First-principles data

Compound; Case; Functional; Computed energy band gap [eV]; experiment
h-scandium(III) nitride; started as P63/mmc; GW (G₀W₀@PBE); 1.52; ScN (Fm-3m): band gap = 0.9 eV